transition-state theory on optB88-vdW//r2SCAN+rVV10 gives the reaction N-[C3H7Cl2Si]* + HfCp(NMe2)3 → N-Hf(C5H5)(NMe2)2* + [C3H7Cl2Si]NMe2 (HfCp(NMe2)3 = (cyclopentadienyl)tris(dimethylamido)hafnium) at a full inhibitor layer of trichloro(propyl)silane (bound by Si(nPr)Cl3 + H* → SiC3H7Cl2* + HCl; 2.6 per nm²), less one molecule per cell, on NH$_{2}$/NH-terminated amorphous Si$_{3}$N$_{4}$ (4.3 NH$_{2}$/nm², 4.3 NH/nm²) (A = 1.16 nm², P = 10 Pa) (remark: not checked against measurements; from a constrained structure, not a true saddle; its edge-sharing tetrahedra may be unusually reactive; one patch of a glass that a learned potential made; the final products' energy is unknown; the slab has a lower form; with estimated vibrations) a log10 of the net rate per site in s⁻¹ at 150 °C, ignoring competing reactions of -42.0, a log10 of the net rate per site in s⁻¹ at 250 °C, ignoring competing reactions of -35.3 and a log10 of the net rate per site in s⁻¹ at 350 °C, ignoring competing reactions of -30.7.
transition-state theory on ωB97M-V//r2SCAN+rVV10 gives the reaction Mo(cht)(CO)3 → Mo(cht)(CO)2* + CO (Mo(cht)(CO)3 = tricarbonyl(cycloheptatriene)molybdenum) at a full inhibitor layer of butylphosphonic acid (bound by BuPO3H2 + OH* → PC4H10O3* + H2O; 3.4 per nm²) on amorphous SiO2 with 4.1 OH per nm² (1.45 nm² cell, gas at 10 Pa) (remark: not checked against measurements; from a constrained structure, not a true saddle; one patch of a glass that a learned potential made; the final products' energy is unknown; the slab has a lower form; with estimated vibrations) a log10 of the net rate per site in s⁻¹ at 150 °C, ignoring competing reactions of -31.4, a log10 of the net rate per site in s⁻¹ at 250 °C, ignoring competing reactions of -25.7 and a log10 of the net rate per site in s⁻¹ at 350 °C, ignoring competing reactions of -21.7.
transition-state theory on HSE06-D3(BJ)//r2SCAN+rVV10 gives the reaction [C5H7O2]* + MoOCl4 → Cl* + [C5H7O2]MoOCl3* at a full inhibitor layer of acetylacetone (enol) (bound by Hacac + OH* → C5H7O2* + H2O; 3.6 per nm²) on amorphous Al$_{2}$O$_{3}$ with 7.2 OH/nm² (A = 1.11 nm², P = 10 Pa) (remark: not checked against measurements; a higher saddle may lie on the way; a product has no bond to the surface, and might desorb; an unconfirmed saddle; one patch of a glass that a learned potential made; the adsorbed precursor is ionized, so this holds only at about one per cell; the slab has a lower form; with estimated vibrations) a log10 of the net rate per site in s⁻¹ at 250 °C, ignoring competing reactions of -22.5, a log10 of the net rate per site in s⁻¹ at 400 °C, ignoring competing reactions of -17.6 and a log10 of the net rate per site in s⁻¹ at 550 °C, ignoring competing reactions of -14.4.
transition-state theory on HSE06-D3(BJ)//r2SCAN+rVV10 gives the reaction O-H* + HfCl4 → O-HfCl3* + HCl at a full inhibitor layer of trimethoxy(propyl)silane (bound by Si(nPr)(OMe)3 + H* → SiC5H13O2* + CH4O; 2.5 per nm²), less one molecule per cell, on amorphous HfO$_{2}$ with 6.7 OH/nm² (A = 1.19 nm², P = 10 Pa) (remark: not checked against measurements; one patch of a glass that a learned potential made; with estimated vibrations) a log10 of the net rate per site in s⁻¹ at 150 °C, ignoring competing reactions of 4.0, a log10 of the net rate per site in s⁻¹ at 250 °C, ignoring competing reactions of 4.1 and a log10 of the net rate per site in s⁻¹ at 350 °C, ignoring competing reactions of 4.1.
transition-state theory on r2SCAN+rVV10 gives the reaction HfCpCl3 → C5H4Cl3Hf* + H* (by C-H scission; HfCpCl3 = trichloro(cyclopentadienyl)hafnium) at a full inhibitor layer of butanethiol (bound by BuSH → C4H9S* + ½ H2; 5.7 per nm²), less one molecule per cell, on bare Ru(0001) slab (A = 1.57 nm², P = 10 Pa) (remark: not checked against measurements; an unconfirmed saddle; assumes that the H is carried off; with estimated vibrations) a log10 of the net rate per site in s⁻¹ at 150 °C, ignoring competing reactions of -7.4, a log10 of the net rate per site in s⁻¹ at 250 °C, ignoring competing reactions of -6.4 and a log10 of the net rate per site in s⁻¹ at 350 °C, ignoring competing reactions of -5.6.